First-principles data

## reaction Al(CH3CH(CH2)CH3)2(Cp)* → Al(CH3CH(CH2)CH3)(Cp)* + CH3CH(CH2)CH3* on Al-terminated Al3Ti(110)
optB88-vdW//rev-vdW-DF2 results
remark: this method puts whole depositions too far uphill
reaction energy at infinite separation of the adsorbed species: -0.63 eV

## a-InGaZnO4 obtained at a quenching rate of 270 K ps⁻¹, Zn atom (with a share of the trapped electrons; neighbours O at 1.96, 2.10 and 2.49 Å; nearest metal Ga at 2.60 Å; 2.11 Å from the defect) at an O vacancy holding one H (charge -1; as H on metal; the missing O was bonded to 2 In and 2 Zn; nearest metals Zn at 1.8 Å, In at 2.1 Å, Zn at 2.1 Å, In at 2.4 Å and Ga at 3.3 Å)
r2SCAN meta-GGA results
remark: a learned potential made the glass; it may ionize in a larger cell; metals trap two of the electrons, and in HSE06 such forms are almost never as stable as charge +1
Δn_s in the atomic sphere relative to the same atom without the defect: 0.12

## hydroxylated (101) face of α-cristobalite SiO2 with 4.9 OH nm⁻² present as single silanols, band of the antisymmetric Si-O stretch of O bonded to two Si (one mode per cell) at the reacting site after the step O-H* + SiMe2(NMe2)2 → O-SiMe2(NMe2)* + HNMe2, 1.6 nm² supercell
DFT (PBEsol) results
remark: the product may have lower forms
average interatomic distance in the bonds that stretch: 1.631 Å

## otherwise H-covered Si(001)-(2×1) with SB steps (rebonded), reaction SiH2Cl2(g) → SiH2Cl* + Cl* (dissociative adsorption) at the two atoms of the upper terrace's last dimer (bare Si and bare Si), surface cell area 4.73 nm²
transition-state theory on HSE06-D3(BJ)//r²SCAN+rVV10 with a ωB97M-V cluster correction results
remark: r2SCAN+rVV10 missed its lab check on barriers
log10 of the gas-surface reaction rate in s⁻¹ per free site at a reactant gas pressure of 1 Torr and 400 °C: 3.0
log10 of the gas-surface reaction rate in s⁻¹ per free site at a reactant gas pressure of 1 Torr and 600 °C: 2.7
log10 of the gas-surface reaction rate in s⁻¹ per free site at a reactant gas pressure of 1 Torr and 800 °C: 2.5
log10 of the gas-surface reaction rate in s⁻¹ per free site at a reactant gas pressure of 1 Torr and 1000 °C: 2.4
log10 of the rate constant in s⁻¹ from the adsorbed state at 400 °C: 11.0
log10 of the rate constant in s⁻¹ from the adsorbed state at 600 °C: 11.2

## CH4 adsorbed on bare MgO(100), coverage 0.71 per nm², intact
r²SCAN+rVV10 results
shortest non-bonded adsorbate H to surface Mg distance: 2.56 Å
largest change in carbon-hydrogen bond length on adsorption: 0.005 Å

## gaseous HfCl2I, name: dichloroiodohafnium
B2GP-PLYP-D3(BJ)//ωB97X-D3(BJ) results
remark: not checked against measurements; probably a little low, as the bonds to iodine come out too short
E(neutral) − E(anion) with both at the neutral equilibrium geometry: 1.30 eV
first VDE of the corresponding monoanion: 1.42 eV

## additional tin atom in the amorphous Si3N4 matrix, mean of per-cell minimum-energy sites
PBEsol on r²SCAN geometries results
remark: not checked against measurements; a learned potential made the glass; the guest binds to a flaw of the glass in some cells; this method may prefer other sites; a charge between them is left out, as it didn't stay on the guest
charge-state transition level (0/2+) referenced to the VBM: 1.18 eV

## clean Ru(0001), one impact of a neutral 5 eV H atom, normally incident on a substrate at 0 K, aimed 0.1 Å off the outermost ruthenium atom, along a line 0.10 Å from top-layer ruthenium and 1.48 Å from ruthenium 2.0 Å beneath the top, depths from the outermost substrate atom, negative on the vacuum side
r²SCAN molecular dynamics results
remark: one trajectory, not a mean; leaves out the loss to the electrons, which may be larger
nearest-neighbor distance of the projectile at t = 10.3 fs: 2.43 Å

## an O vacancy near the interface of amorphous SiO2 on amorphous InGaZnO4 (model 2), 3.4 Å into the amorphous InGaZnO4 from interface 2, at a site bonded to 1 Ga + 1 In + 1 Zn
r2SCAN meta-GGA results
remark: one site in one model; a metastable level in HSE06; the glass itself may hold the carrier; the same calculation in HSE06 missed its lab check
(+1/0) charge transition level above the VBM of amorphous InGaZnO4: 1.24 eV

## 4H-SiC, Be_C, 4H, [Be_C(k)] = 1×10²⁰ cm⁻³, q = +4, Be atom relaxed off-site, akin to an interstitial–vacancy complex, electron–phonon scattering not included
HSE06 (partly with r²SCAN force constants) + T-matrix and Boltzmann transport results
remark: the same calculation in r2SCAN missed its lab check on dopants that give free carriers; the defect's scattering is probably a little low; from a small supercell, whose images affect the defect strongly
average phonon-defect scattering rate at 2 THz: 0.27 ns⁻¹
average phonon-defect scattering rate at 3 THz: 2.0 ns⁻¹
average phonon-defect scattering rate at 4 THz: 41 ns⁻¹
average phonon-defect scattering rate at 6 THz: 210 ns⁻¹
average phonon-defect scattering rate at 8 THz: 130 ns⁻¹
average phonon-defect scattering rate at 12 THz: 150 ns⁻¹

## beta-Si3N4, C_Si-C_Si complex, charge -4, C1 but nearly Cs symmetry, local vibrational mode: the 4th highest of 5 found about its light atoms, mostly of atoms other than the defect's C and C, in a phonon gap
r2SCAN meta-GGA results
remark: its lab check passed, but had no case like this; the structure may be metastable in r2SCAN; further local modes may be missing
ν_harm: 781 cm⁻¹
harmonic frequency with both ¹²C atoms of the defect replaced by ¹³C: 779 cm⁻¹

## a-Ta2O5 slab with 4.7 surface OH per nm², reaction C5H13O3Si* + H* → C5H14O3Si at a full inhibitor layer of trimethoxy(propyl)silane (bound by Si(nPr)(OMe)3 + H* → SiC5H13O2* + CH4O; 1.6 per nm²), 1.27 nm² surface unit cell
transition-state theory on r²SCAN+rVV10 results
remark: this method missed its lab check on layers' densities and losses; a higher saddle may lie on the way; one patch of a glass that a learned potential made; other bonds change too; the loss may only thin the layer; the slab has a lower form
lg(r_net / s⁻¹) per site, competing pathways excluded, T = 150 °C: -6.1
lg(r_net / s⁻¹) per site, competing pathways excluded, T = 250 °C: -1.2
lg(r_net / s⁻¹) per site, competing pathways excluded, T = 350 °C: 1.2
lg(r_net / s⁻¹) per site, competing pathways excluded, T = 450 °C: 2.7

## Mo (#229), Ir_Mo
DFT (PBEsol) results
remark: this method missed its lab check
formation energy relative to the unstrained crystal at -1.5% hydrostatic volume strain: -34 meV
formation energy relative to the unstrained crystal at +1.5% hydrostatic volume strain: 34 meV
E_f(ε) − E_f(0) for biaxial strain ε = -2% in the (110) plane: -48 meV
E_f(ε) − E_f(0) for biaxial strain ε = +2% in the (110) plane: 47 meV
strain-induced shift in formation energy, uniaxial stress along [100], ε = -1%: -15 meV
strain-induced shift in formation energy, uniaxial stress along [100], ε = +1%: 7 meV

## Mn-substituted polar orthorhombic Hf0.5Zr0.5O2 with Mn on 3.12% of cation sites and 1.56% of the O sites vacant to compensate it, no applied stress, Zr16Hf15MnO63 quasirandom supercell (one configuration), homogeneous reversal via polar-spacer layer interchange
DFT (PBEsol) results
remark: the same calculation in r2SCAN+rVV10 missed its lab check; another path to the same state is lower; real films switch at far lower fields
intrinsic E_c from the steepest slope of the path (forward): 16.9 MV/cm
homogeneous-switching coercive field from the path's steepest slope, backward: 14.3 MV/cm

## SiMeCl3 adsorbed on hydroxylated α-Al2O3(0001), with 15.3 bridging OH per nm², associative (non-dissociative) adsorption at 0.73 nm⁻²
rev-vdW-DF2//r²SCAN+rVV10 results
remark: not checked against measurements
adsorbate binding energy E_b (more negative = stronger binding): -0.48 eV

## NiAl (#221), surface step running in the [011] direction on the (100) facet with aluminum termination, unreconstructed, one layer high, from the vicinal (2 -1 1) surface with terraces 4.0 Å wide, third lowest-energy edge termination in PBEsol at midway chemical potentials, whose least coordinated atom is Al with 4 neighbours, with 1 more Al atom per period than the crystal and its terraces would have, for the Al atom with 4 neighbours within 2.98 Å
DFT (PBEsol) results
atomic shift from the bulk-truncated position perpendicular to the vicinal plane (positive toward the vacuum): -0.23 Å
average bond length change relative to bulk: -4.7 %

## Ga2O3(010) (β phase, bare surface), reaction Ga(tfac)3* + 3 H* (on O) → Ga vacancy holding 3 H + Ga(tfac)3(g) (tfac = trifluoroacetylacetonate) at a top Ga atom (originally bonded to 3 O), surface unit cell of 1.37 nm²
RPBE//r²SCAN+rVV10 results
remark: not checked against measurements; a state may be metastable; crowded by its periodic images; the surface is metastable, as it has a lower form
desorption energy of the etching product: -0.18 eV

## Cu(100) + 5.9 Cl nm⁻² (terrace), etch step *CuCl + *Cl → CuCl2(g) (the Cu is an adatom, and takes Cl from the terrace), surface unit cell of 1.01 nm²
rev-vdW-DF2//r²SCAN+rVV10 results
remark: not checked against measurements; its electronic state is in doubt; the open-shell product is less sure
highest overall barrier between any state and a later state, with the desorption step counted: 3.16 eV

## amorphous multicomponent oxide with In, Ga and Zn cations in a mole ratio of 4:2:3, In atom (bonded to 5 O; to 6 O without the defect; 2.49 Å from the defect) at an O vacancy (charge 0; the missing O was bonded to 2 In, 1 Ga and 1 Zn; nearest metals In at 1.7 Å, Zn at 1.9 Å, In at 2.5 Å, Ga at 2.6 Å and Zn at 3.5 Å)
r2SCAN meta-GGA results
remark: such values missed their lab check, which had only other elements; a learned potential made the glass; it may ionize in a larger cell
¹¹⁵In quadrupolar coupling constant C_Q: -212 MHz
asymmetry parameter of the nuclear quadrupole interaction: 0.67

## HfO2, polar orthorhombic phase (Pca21), (001) film, ε_biax = 0%, homogeneous ferroelectric switching, layer-swapping path (polar to spacer, spacer to polar)
r2SCAN meta-GGA results
remark: not checked against measurements
ΔE_sw (switching barrier): 87.1 meV per formula unit
spontaneous polarization P_s (half the switched charge along c): 52.1 μC cm⁻²

## TaN (#187), suspended 0.43 nm diameter [2-1-10]-oriented nanowire, 4 atoms/cell, cell formula Ta2N2, 300 K, I ∥ wire axis
RPBE on rescaled r²SCAN geometries results
remark: not checked against measurements
Sharvin conductance: 1.58 G₀
ballistic conductance per unit cross-sectional area: 0.820 ×10¹⁵ S/m²
area-normalized ballistic conductance relative to bulk: 19.8
CRTA conductivity divided by the bulk value at identical τ: 29.8
ballistic conductance fraction max(G↑, G↓)/(G↑ + G↓): 95 %

## self-trapped holes (a peroxide at charge +2) in amorphous In-Ga-Zn oxide (In:Ga:Zn = 10:1:1), mean over sites at the top of the valence band
HSE06 (relaxed in HSE06) results
remark: a learned potential made the glass; not checked against measurements, and a related check on crystals missed
charge-state transition level (0/2+) under the CBM: 1.17 eV
charge-state transition level (+/2+) under the CBM: 0.79 eV
charge-state transition level (0/+) under the CBM: 1.55 eV
charge-state transition level (0/2+) referenced to the VBM: 0.96 eV
charge-state transition level (+/2+) referenced to the VBM: 1.34 eV
charge-state transition level (0/+) referenced to the VBM: 0.58 eV

## β-Ga2O3 (C2/m) with H on 5.56% of the O sites (3.2×10²¹ cm⁻³), periodic array of neutral dopants, site beside 3 Ga (1 of them tetrahedral), at the undoped r2SCAN lattice, a competing form, moved to the site beside 3 Ga (2 of them tetrahedral), site symmetry m
r2SCAN meta-GGA results
remark: not checked against measurements
energy relative to the preferred form with site symmetry m: 0.16 eV
interatomic distance from H averaged over its first nearest neighbors (1NN): 1.931 Å
smallest first-neighbour distance around hydrogen: 1.725 Å
longest bond distance from H to its first coordination shell: 2.342 Å
H off-centering distance: 0.23 Å

## charge-compensated Al-doped tetragonal HfO2 (P42/nmc) with Al on 6.25% of cation sites and vacancies on 1.56% of O sites, polar-phase (111) in-plane lattice, ε_∥ = +1%, this phase in its lowest-energy epitaxial orientation, single quasirandom Hf30Al2O63 supercell
r²SCAN+rVV10 results
remark: the tetragonal cell is distorted, and is tetragonal only on average
density: 9.993 g/cm³
effective polar-mode frequency: 239 cm⁻¹